DFT results

crystal  case  functional  remark  result
hydroxylated (101) surface of α-cristobalite SiO2, 4.9 OH nm⁻², all single silanols  reaction O-H* + PO(OMe)3 → O-PO(OMe)2* + MeOH (first ligand exchange), 1.63 nm² cell  transition-state theory on r2SCAN+rVV10  this method missed its lab check on barriers  base-10 logarithm of the per-site rate (s⁻¹, per free site) of barrier crossing from the gas at 1 Torr and 200 °C -9.8; base-10 logarithm of the per-site rate (s⁻¹, per free site) of barrier crossing from the gas at 1 Torr and 300 °C -8.3; base-10 logarithm of the per-site rate (s⁻¹, per free site) of barrier crossing from the gas at 1 Torr and 400 °C -7.3; log10 of the rate constant in s⁻¹ from the adsorbed state at 100 °C -13.4; log10 of the rate constant in s⁻¹ from the adsorbed state at 200 °C -8.2; log10 of the rate constant in s⁻¹ from the adsorbed state at 300 °C -4.7
(2×1)-reconstructed Si(100) carrying one Cl on every dimer atom  etch step (*Ge)(*Si)SiCl2 + HCl(g) → (*Si)SiCl3 + *GeH (HCl breaking the Si-Ge back bond; once the site has reacted with 1 Cl2; Ge in place of one of the site's Si neighbours), 1.18 nm² cell  transition-state theory on RPBE//r2SCAN+rVV10  r2SCAN+rVV10 missed its lab check on barriers; includes the strain of a crowded layer  log10 of the rate per empty site in s⁻¹ for gas-phase reactant at 1 Torr crossing the barrier at 25 °C -31.1; log10 of the rate per empty site in s⁻¹ for gas-phase reactant at 1 Torr crossing the barrier at 250 °C -16.6; log10 of the rate per empty site in s⁻¹ for gas-phase reactant at 1 Torr crossing the barrier at 600 °C -8.7
chlorine-terminated Si(001)-2×1 surface with one carbon atom just beneath the reaction site  reaction H(g) + Cl* → HCl(g) (abstraction by a radical) at a surface Si atom, 2.36 nm² cell  transition-state theory on HSE06-D3(BJ)//r2SCAN+rVV10 with a ωB97M-V cluster correction  r2SCAN+rVV10 missed its lab check on barriers  base-10 logarithm of the per-site rate (s⁻¹, per free site) of barrier crossing from the gas at 1 Torr and 400 °C 1.4; base-10 logarithm of the per-site rate (s⁻¹, per free site) of barrier crossing from the gas at 1 Torr and 600 °C 2.4; base-10 logarithm of the per-site rate (s⁻¹, per free site) of barrier crossing from the gas at 1 Torr and 800 °C 3.1; base-10 logarithm of the per-site rate (s⁻¹, per free site) of barrier crossing from the gas at 1 Torr and 1000 °C 3.5
Si0.5Ge0.5(100)-(2×1) with one Cl per dimer atom  etch step Cl2(g) → 2 Cl (together on the site's own Si), with the surface's Ge-Si (the named bond) and Si-Cl parted (the first reaction of Cl2 near the Si-Ge back bond of (*Ge)(*Si)SiCl2; once the site has reacted with 1 Cl2), 1.22 nm² cell  transition-state theory on RPBE//r2SCAN+rVV10  r2SCAN+rVV10 missed its lab check on barriers; a higher saddle may lie on the way; another bond may react more easily; includes the strain of a crowded layer; one random arrangement of the alloy  log10 of the rate per empty site in s⁻¹ for gas-phase reactant at 1 Torr crossing the barrier at 25 °C -21.7; log10 of the rate per empty site in s⁻¹ for gas-phase reactant at 1 Torr crossing the barrier at 250 °C -11.3; log10 of the rate per empty site in s⁻¹ for gas-phase reactant at 1 Torr crossing the barrier at 600 °C -5.7
NH2/NH-terminated β-Si3N4(0001) (6.0 and 6.0 nm⁻², respectively)  reaction N-SiH2Cl* + NH2 → N-SiHCl* + NH3 (hydrogen abstraction by a radical; following N-H* + SiH2Cl2 → N-SiH2Cl* + HCl; the grafted Si is bonded to one NH of the surface), 1.50 nm² cell  transition-state theory on HSE06-D3(BJ)//r2SCAN+rVV10 with a CCSD(T) cluster correction  not checked against measurements  log10 reaction rate (s⁻¹ per free site, from the gas, 1 Torr, 100 °C) 1.8; log10 reaction rate (s⁻¹ per free site, from the gas, 1 Torr, 200 °C) 2.1; log10 reaction rate (s⁻¹ per free site, from the gas, 1 Torr, 300 °C) 2.3; log10 reaction rate (s⁻¹ per free site, from the gas, 1 Torr, 400 °C) 2.5; log10 of the rate constant (s⁻¹) for reaction from the adsorbed state at 100 °C 8.6; log10 of the rate constant (s⁻¹) for reaction from the adsorbed state at 200 °C 9.3
Cl-terminated (-111) surface of monoclinic HfO2 with 9.2 Cl atoms per nm²  ligand transfer Cl* + BBr3 → Br* + BClBr2, which hands Br to a top Hf atom (originally bonded to 4 O and 3 Cl), 1.31 nm² cell  transition-state theory on rev-vdW-DF2//r2SCAN+rVV10  r2SCAN+rVV10 missed its lab check on barriers; a lower path may exist; includes the strain of a crowded layer  log10 of the rate per empty site in s⁻¹ for gas-phase reactant at 1 Torr crossing the barrier at 150 °C -13.6; log10 of the rate per empty site in s⁻¹ for gas-phase reactant at 1 Torr crossing the barrier at 250 °C -10.9; log10 of the rate per empty site in s⁻¹ for gas-phase reactant at 1 Torr crossing the barrier at 350 °C -9.0; log10 of the rate constant (s⁻¹) from the adsorbed state at 150 °C -5.3; log10 of the rate constant (s⁻¹) from the adsorbed state at 250 °C -2.0; log10 of the rate constant (s⁻¹) from the adsorbed state at 350 °C 0.2
fluorinated (-111)-oriented slab of monoclinic ZrO2 with 18.0 × 10¹⁴ fluorine atoms per cm²  ligand transfer F* + GeCl4 → Cl* + GeFCl3, which hands Cl to a top Zr atom (originally bonded to 5 F and 3 O), 1.33 nm² cell  transition-state theory on RPBE//r2SCAN+rVV10  r2SCAN+rVV10 missed its lab check on barriers; a higher saddle may lie on the way; the products lie above the transition state; the starting site has a lower form; the surface is metastable, as it has a lower form  log10 of the rate per empty site in s⁻¹ for gas-phase reactant at 1 Torr crossing the barrier at 150 °C -27.1; log10 of the rate per empty site in s⁻¹ for gas-phase reactant at 1 Torr crossing the barrier at 250 °C -21.8; log10 of the rate per empty site in s⁻¹ for gas-phase reactant at 1 Torr crossing the barrier at 350 °C -18.2
HfF4 in amorphous form  ligand transfer F* + BCl3 → Cl* + BFCl2, which hands Cl to a top Hf atom (originally bonded to 6 F), 1.39 nm² cell  transition-state theory on rev-vdW-DF2//r2SCAN+rVV10  r2SCAN+rVV10 missed its lab check on barriers; a lower path may exist; much of the barrier may be the way back from a partly reacted state; one site of one small amorphous model  log10 of the rate per empty site in s⁻¹ for gas-phase reactant at 1 Torr crossing the barrier at 150 °C 2.5; log10 of the rate per empty site in s⁻¹ for gas-phase reactant at 1 Torr crossing the barrier at 250 °C 2.2; log10 of the rate per empty site in s⁻¹ for gas-phase reactant at 1 Torr crossing the barrier at 350 °C 2.0
clean Si0.75Ge0.25(001)-(2×1), coherently strained to the Si lattice constant (−1.0%)  reaction Si2H6(g) → Si2H5* + H* (dissociative adsorption; Si2H5 goes to the Ge atom and H to the Si atom) at the two atoms of one dimer (bare Si and bare Ge), 2.36 nm² cell  transition-state theory on RPBE//r2SCAN+rVV10  r2SCAN+rVV10 missed its lab check on barriers; one random arrangement of the alloy  base-10 logarithm of the per-site rate (s⁻¹, per free site) of barrier crossing from the gas at 1 Torr and 400 °C -2.8; base-10 logarithm of the per-site rate (s⁻¹, per free site) of barrier crossing from the gas at 1 Torr and 600 °C -1.9; base-10 logarithm of the per-site rate (s⁻¹, per free site) of barrier crossing from the gas at 1 Torr and 800 °C -1.3; base-10 logarithm of the per-site rate (s⁻¹, per free site) of barrier crossing from the gas at 1 Torr and 1000 °C -0.8
(2×4) mixed-dimer phase of the bare GaP(001) surface  reaction SiH4(g) → SiH3* + H* (dissociative adsorption; SiH3 goes to the P atom and H to the Ga atom) at the two atoms of one dimer (bare Ga and bare P), 2.36 nm² cell  transition-state theory on RPBE//r2SCAN+rVV10  r2SCAN+rVV10 missed its lab check on barriers  base-10 logarithm of the per-site rate (s⁻¹, per free site) of barrier crossing from the gas at 1 Torr and 400 °C -3.2; base-10 logarithm of the per-site rate (s⁻¹, per free site) of barrier crossing from the gas at 1 Torr and 550 °C -2.0; base-10 logarithm of the per-site rate (s⁻¹, per free site) of barrier crossing from the gas at 1 Torr and 700 °C -1.2
TiN(111), with a full layer of NH in the places of the next N  reaction N-TiCl3* + NH3 → N-TiCl2(NH2)* + HCl (co-reactant's ligand exchange; following N-H* + TiCl4 → N-TiCl3* + HCl; the grafted Ti is bonded to one N and two NH of the surface), 0.93 nm² cell  transition-state theory on rev-vdW-DF2//r2SCAN+rVV10  r2SCAN+rVV10 missed its lab check on barriers; a lower path may exist; the products lie above the transition state  base-10 logarithm of the per-site rate (s⁻¹, per free site) of barrier crossing from the gas at 1 Torr and 100 °C -8.0; base-10 logarithm of the per-site rate (s⁻¹, per free site) of barrier crossing from the gas at 1 Torr and 200 °C -5.7; base-10 logarithm of the per-site rate (s⁻¹, per free site) of barrier crossing from the gas at 1 Torr and 300 °C -4.1; base-10 logarithm of the per-site rate (s⁻¹, per free site) of barrier crossing from the gas at 1 Torr and 400 °C -2.9; log10 of the rate constant in s⁻¹ from the adsorbed state at 100 °C -6.0; log10 of the rate constant in s⁻¹ from the adsorbed state at 200 °C -2.0
Ge(100)-(2×1), with one H on each dimer atom  etch step (*Ge)2GeF2 + HCl(g) → (*Ge)GeClF2 + *GeH (HCl breaking the Ge-Ge back bond; once the site has reacted with 1 HF), 1.28 nm² cell  transition-state theory on r2SCAN+rVV10  this method missed its lab check on barriers  log10 reaction rate (s⁻¹ per free site, from gas, 1 Torr, 25 °C) -20.8; log10 reaction rate (s⁻¹ per free site, from gas, 1 Torr, 250 °C) -10.5; log10 reaction rate (s⁻¹ per free site, from gas, 1 Torr, 600 °C) -4.9; log10 of the rate constant in s⁻¹ for reaction from the adsorbed state at 25 °C -16.1; log10 of the rate constant in s⁻¹ for reaction from the adsorbed state at 250 °C -3.9; log10 of the rate constant in s⁻¹ for reaction from the adsorbed state at 600 °C 2.6